First-principles data

Sc2(SeO3)3 (space group P63/m), at 300 K
functional: r2SCAN meta-GGA
phonon thermal conductivity: 1.7 W/(m·K)
monoisotopic lattice thermal conductivity: 1.7 W/(m·K)
lattice thermal conductivity at a grain size of 100 nm: 1.4 W/(m·K)
thermal diffusivity of the lattice: 0.85 mm²/s
heat-capacity-weighted anharmonic phonon linewidth as a percentage of frequency: 3.2

Cs$_3$(B$_{12}$H$_{12}$)Cl (space group R-3m), calculated at 300 K
functional: r2SCAN meta-GGA
lattice thermal conductivity along the a axis: 0.49 W/(m·K)
b-axis lattice thermal conductivity: 0.49 W/(m·K)
lattice thermal conductivity along [001]: 0.51 W/(m·K)

Cu3VO6 (space group Cmc21), at 300 K
functional: r2SCAN meta-GGA
phonon thermal conductivity: 2.3 W/(m·K)
monoisotopic lattice thermal conductivity: 2.3 W/(m·K)
lattice thermal conductivity at a grain size of 100 nm: 2.0 W/(m·K)
thermal diffusivity of the lattice: 0.91 mm²/s
heat-capacity-weighted anharmonic phonon linewidth as a percentage of frequency: 3.7

Zn$_4$P$_6$ON$_{12}$ (space group I-43m), calculated at 600 K
functional: r2SCAN meta-GGA
phonon thermal conductivity: 14 W/(m·K)
monoisotopic lattice thermal conductivity: 14 W/(m·K)
lattice thermal conductivity at a grain size of 100 nm: 6.3 W/(m·K)
thermal diffusivity of the lattice: 4.4 mm²/s
heat-capacity-weighted anharmonic phonon linewidth as a percentage of frequency: 2.4

Ca$_3$Rh(CN)$_3$ (space group P6$_3$/m), calculated at 300 K
functional: r2SCAN meta-GGA
lattice thermal conductivity along the a axis: 1.8 W/(m·K)
b-axis lattice thermal conductivity: 1.8 W/(m·K)
lattice thermal conductivity along [001]: 3.3 W/(m·K)

SnSbO$_4$ (space group Cmmm), calculated at 600 K
functional: r2SCAN meta-GGA
lattice thermal conductivity along the a axis: 3.4 W/(m·K)
b-axis lattice thermal conductivity: 3.4 W/(m·K)
lattice thermal conductivity along [001]: 4.9 W/(m·K)

RbGaCr$_2$O$_8$ (space group C2/m), calculated at 300 K
functional: r2SCAN meta-GGA
lattice thermal conductivity along the a axis: 1.3 W/(m·K)
b-axis lattice thermal conductivity: 2.3 W/(m·K)
lattice thermal conductivity along [001]: 0.71 W/(m·K)

KZnB3O6 (space group P-1), at 300 K
functional: r2SCAN meta-GGA
phonon thermal conductivity: 2.7 W/(m·K)
monoisotopic lattice thermal conductivity: 2.8 W/(m·K)
lattice thermal conductivity at a grain size of 100 nm: 2.1 W/(m·K)
thermal diffusivity of the lattice: 1.4 mm²/s
heat-capacity-weighted anharmonic phonon linewidth as a percentage of frequency: 2.4

Zn$_2$(BO$_3$)(OH) (space group P2$_1$), calculated at 300 K
functional: r2SCAN meta-GGA
lattice thermal conductivity along the a axis: 4.9 W/(m·K)
b-axis lattice thermal conductivity: 6.9 W/(m·K)
lattice thermal conductivity along [001]: 3.2 W/(m·K)

Sr2AlNbO6 (space group Fm-3m), at 600 K
functional: r2SCAN meta-GGA
phonon thermal conductivity: 4.3 W/(m·K)
monoisotopic lattice thermal conductivity: 4.3 W/(m·K)
lattice thermal conductivity at a grain size of 100 nm: 4.0 W/(m·K)
thermal diffusivity of the lattice: 1.3 mm²/s
heat-capacity-weighted anharmonic phonon linewidth as a percentage of frequency: 5.1
third- to second-order force ratio F$_3$/F$_2$ in percent at classical thermal displacements: 16

Ca(SCN)$_2$ (space group C2/c), calculated at 300 K
functional: r2SCAN meta-GGA
lattice thermal conductivity along the a axis: 1.3 W/(m·K)
b-axis lattice thermal conductivity: 1.7 W/(m·K)
lattice thermal conductivity along [001]: 2.0 W/(m·K)

β-SrCN$_2$ (space group R-3m), calculated at 300 K
functional: r2SCAN meta-GGA
lattice thermal conductivity along the a axis: 14 W/(m·K)
b-axis lattice thermal conductivity: 14 W/(m·K)
lattice thermal conductivity along [001]: 11 W/(m·K)

Fe2(HPO3)3 (space group P63/m), at 300 K
functional: r2SCAN+U
lattice thermal conductivity along the a axis: 1.8 W/(m·K)
b-axis lattice thermal conductivity: 1.8 W/(m·K)
lattice thermal conductivity along [001]: 8.3 W/(m·K)

CuF$_3$ (space group Im-3), calculated at 600 K
functional: r2SCAN meta-GGA
phonon thermal conductivity: 4.1 W/(m·K)
monoisotopic lattice thermal conductivity: 4.1 W/(m·K)
lattice thermal conductivity at a grain size of 100 nm: 3.6 W/(m·K)
thermal diffusivity of the lattice: 1.2 mm²/s
heat-capacity-weighted anharmonic phonon linewidth as a percentage of frequency: 3.9

Y$_2$Mo$_3$O$_{12}$ (space group Pba2), calculated at 300 K
functional: r2SCAN meta-GGA
lattice thermal conductivity along the a axis: 1.2 W/(m·K)
b-axis lattice thermal conductivity: 1.3 W/(m·K)
lattice thermal conductivity along [001]: 1.1 W/(m·K)

BaB$_{12}$H$_{12}$ (space group P31c), calculated at 600 K
functional: r2SCAN meta-GGA
phonon thermal conductivity: 0.83 W/(m·K)
monoisotopic lattice thermal conductivity: 0.83 W/(m·K)
lattice thermal conductivity at a grain size of 100 nm: 0.74 W/(m·K)
thermal diffusivity of the lattice: 0.33 mm²/s
heat-capacity-weighted anharmonic phonon linewidth as a percentage of frequency: 2.1